DFT results

Within r2SCAN meta-GGA, Ir2NbMg (space group I4/mmm, no. 139) is found to have a mean Bader charge (Mg) of 1.61 e, a mean Bader charge (Nb) of 1.50 e and a mean Bader charge (Ir) of -1.55 e.
Within r2SCAN meta-GGA, Zn2CuF8 (space group C2/m, no. 12) is found to have a formation energy of -2.0 eV/atom.
Within r2SCAN meta-GGA, ZnFe3V2 (space group P4/mmm, no. 123) is found to have a mean Bader charge (V) of 0.86 e, a mean Bader charge (Fe) of -0.52 e and a mean Bader charge (Zn) of -0.18 e.
Within r2SCAN meta-GGA, Sr2Pt3GaSn4 (space group P-4m2) is found to have a colour CIELAB (L*) of 81, a colour CIELAB (a*) of -1, a colour CIELAB (b*) of 15 and a colour CIELAB (C*) of 15.
SrCa3Te4 (space group Cmmm) was studied in r²SCAN+rVV10, where its calculated band gap equals 1.9 eV.
Within r²SCAN + SOC, Cd4Te2SeS (space group I-42m) is found to have a valence split off energy of 0.57 eV, a valence spin splitting of 0.00 meV and a conduction spin splitting of 0.00 meV.
Within r2SCAN meta-GGA, IrLa2SrO6 (space group P2_1/c, no. 14) is found to have a bulk over shear modulus of 3.34, a longitudinal sound speed of 5.07 km/s, a transverse sound speed of 2.35 km/s, a mean sound speed of 2.64 km/s, a Debye temperature of 322 K and a minimum lattice thermal conductivity of 0.91 W/(m K).
Within r²SCAN+rVV10, C12H12AgN3O5 (space group P-1, no. 2) is found to have an elastic constant (C24) of -0.9 GPa, an elastic constant (C25) of -0.2 GPa, an elastic constant (C26) of 2.1 GPa, an elastic constant (C34) of 4.9 GPa, an elastic constant (C35) of -2.9 GPa and an elastic constant (C36) of -6.3 GPa.
Al4ZnCa3 (space group Pmmn, no. 59) was studied in r2SCAN meta-GGA, where its interband ε2 (3 eV) equals 15 and its interband ε2 (5 eV) equals 4.7.
PaTeI2 (space group Cm, no. 8) was studied in r²SCAN+rVV10, where its magnetisation equals 0.075 T.
Zr2TaNbGe2 (space group Immm) was studied in r2SCAN meta-GGA, where its mean Bader charge (Zr) equals 1.38 e, its mean Bader charge (Ta) equals 0.33 e, its mean Bader charge (Nb) equals 0.36 e and its mean Bader charge (Ge) equals -1.72 e.
PaSe2O6F (space group C2/c, no. 15) was studied in r2SCAN meta-GGA, where its hole mass (at 14° from [101]) equals 2.1 m_e, its hole mass (along b) equals 2.6 m_e and its hole mass (at 6° from [10−1]) equals 4.8 m_e.